Computed values

We ran r2SCAN+rVV10 on Pca2₁ HfO2 with an uncompensated oxygen-vacancy concentration of 1.56% of the O sublattice ((111) film at 0% biaxial strain, Hf32O63 cell, uniform polarization reversal with oxygen crossing the cation planes, through Pbcm) (remark: not checked against measurements) and found that its polarisation switching barrier is 163.5 meV per formula unit, its energy difference between the reversed and initial states at fixed dopant positions is 0.0 meV per formula unit, its spontaneous polarization Ps (half the switched charge along c) is 67.5 μC cm⁻² and its out-of-plane component of the spontaneous polarization (Ps) is 39.4 μC cm⁻². When an O atom (neighbours Ga at 1.86 Å (which has 4 O), Zn at 1.96 Å (4 O), In at 2.15 Å (5 O), Zn at 2.29 Å (4 O); 2.83 Å from the defect) at an O vacancy (charge +2; the missing O was bonded to 1 In, 1 Ga and 2 Zn; nearest metals In at 2.2 Å, Zn at 2.6 Å, Zn at 2.8 Å, Ga at 2.9 Å and Zn at 3.0 Å) in amorphous InGaZnO_x (In/Ga/Zn molar ratio 5/1/6) is calculated with r2SCAN with a full core hole (remark: such values missed their lab check; a learned potential made the glass; the structure isn't a minimum in HSE06), the change in oxygen K-edge X-ray absorption onset energy from that of the same atom without the defect is -0.75 eV and the shift of the intensity-weighted mean energy of the O K-edge absorption vs. the same atom with the defect absent is 0.04 eV. When the Si_Zn defect in ZnTe (zinc telluride) (dopant-favourable growth limit, (Δμ_Si, Δμ_Zn) = (0, -0.91) eV with respect to the elements) is calculated with r2SCAN+rVV10 with HSE06 band edges (remark: the defect may not keep this charge in a larger cell; not checked against measurements), the E_f(q = -3, EF = E_VBM) is 8.77 eV. When the Sc_Si defect in beta-Si3N4 (#176) (in the q = -1 charge state) is calculated with GGA-PBEsol (remark: its small supercell probably lowers the symmetry), the on-site force constant of Sc along the softest direction is 19.0 eV/Å², the Sc self-force constant in the principal direction of intermediate stiffness is 24.4 eV/Å² and the largest eigenvalue of the on-site force-constant matrix of Sc is 29.6 eV/Å². We ran PBE0-D3(BJ)//ωB97X-D3(BJ) on the gas-phase dissociative ionization e⁻ + InI3 → InI2⁺ + I + 2 e⁻ (remark: not checked against measurements) and found that its reaction threshold energy from thermochemistry at 0 K is 9.95 eV. We ran GGA-PBEsol on t-phase HfO2 (P42/nmc) with 9.38% Zn (cation-site basis) and 4.69% compensating O vacancies (O-site basis) (0 GPa, Hf29Zn3O61 quasirandom supercell, single configuration) (remark: the same calculation in r2SCAN+rVV10 missed its lab check; the tetragonal cell is distorted, and is tetragonal only on average) and found that its energy relative to the polar o-phase (Pca2_1) is -33.1 meV per formula unit. When the dissociation of adsorbed CH2NH2 into adsorbed CHNH2 and H on Mo(321) is calculated with RPBE//rev-vdW-DF2, the transition-state energy relative to the adsorbed reactant is 1.04 eV. When nonpolar layered hexagonal GaN in which the layers are held flat and scandium substitutes for 16.7% of the cations by filling neighboring basal layers in sequence (relaxed lattice, Ga40Sc8N48 simulation cell) is calculated with r2SCAN+rVV10, the effective number of nearest neighbors of Ga is 4.1, the average length of bonds to Ga is 1.998 Å, the effective number of nearest neighbors of Sc is 4.2, the average length of bonds to Sc is 2.060 Å, the effective number of nearest neighbors of N is 4.1 and the average length of bonds to N is 2.006 Å. We ran a collision-limit estimate on PBE0-D3(BJ) on the gas-phase reaction AlCpMe2 → AlMe2 + Cp (remark: not checked against measurements) and found that its maximum possible log10 k∞ at 200 °C, k∞ in s⁻¹ is -16.5, its maximum possible log10 k∞ at 300 °C, k∞ in s⁻¹ is -10.2 and its maximum possible log10 k∞ at 400 °C, k∞ in s⁻¹ is -5.8. We ran PBE0-D3(BJ) on r2SCAN+rVV10 geometries on the reaction Si-O + H2 → Si-H + H-O of one molecule with one Si-O bond in amorphous SiOCN with 11% H (modelled as Si40O40N18C10H14) (lowest found in a search over such bonds) (remark: the same calculation in r2SCAN+rVV10 missed its lab check on reaction energies; the glass is a bond-switching model) and found that its reaction energy relative to the gas-phase molecule and the pristine glass (negative = exothermic) is -0.18 eV. We ran rev-vdW-DF2 on the reaction Mo(NH2)F6* → Mo(HF)(NH)F5* on Mo/N-terminated β-Mo2N(001) (remark: this method puts whole depositions too far uphill; a bond is so stretched that an adsorbate may be little more than its pieces) and found that its ΔE_rxn (species adsorbed separately) is 0.68 eV. We ran HSE06 on Al on Si's site next to interstitial Fe in diamond cubic Si (Fd-3m) (charge 0, spin 3/2, about Cs symmetry, nucleus: Si with 3 Si at 2.34 to 2.35 Å, 1 Al at 2.47 Å and 1 Fe at 2.76 Å, 2.76 Å from the atom with the most spin, mean of 2 alike) and found that its net spin within the atom's Voronoi cell is -0.008 electrons, its integrated s spin density inside the atomic PAW sphere is 0.003 electrons, its p-orbital spin population in the atom's PAW sphere is -0.005 electrons and its d-orbital spin population in the atom's PAW sphere is 0.002 electrons. We ran ωB97M-V//PBE0-D3(BJ) on the gas-phase reaction Zr2F8 → 2 ZrF4 (remark: not checked against measurements) and found that its enthalpy of dissociation at 298 K is 97.2 kJ mol⁻¹. When oxygen vacancy with 2 incorporated hydrogen atoms near the interface of amorphous Al2O3 on amorphous In3GaZn2O8 (at a depth of 6.7 Å in amorphous In3GaZn2O8 from interface 2) is calculated with HISS (remark: one site in one model; the defect moves or rebonds away from this site; a lower structure may be missing; the passivant doesn't stay bonded at the defect; not checked against measurements), the binding energy of 2 H relative to free atoms (positive = bound), in charge state +2 before and after is 4.65 eV and the binding energy of 2 H relative to free atoms (positive = bound), with the Fermi level at the conduction band minimum of amorphous In3GaZn2O8 is 4.65 eV. When interstitial Al in ferroelectric LiNbO3 (R3c) is calculated with r²SCAN (remark: this charge state isn't settled), the nearest-neighbour distance dNN of Al (neighbour: O), charge +2 is 1.88 Å. We ran r2SCAN-D4/SMD//B3LYP-D4 on the aqueous cleavage of the Hf-O bond of Hf(OH)3-OAl(OH)2(H2O) (a cluster model of doped or mixed HfO2) by H2O2 (keeping its O-O bond) (3 additional explicit H₂O, etchant at 1 mol L⁻¹, path starting with binding of the new group at the metal center) (remark: this method missed its lab check; the change with temperature is unreliable; the metal has fewer neighbors than in many solids, so may react far more easily than its film; the metal may hold too few waters; ωB97M-V's barriers on metals are below measured ones; forms with a further bridge, which can be much lower, were left out) and found that its per-bond log10 TST rate (rate in s⁻¹) for 1 M etchant at T = 80 °C is 6.1.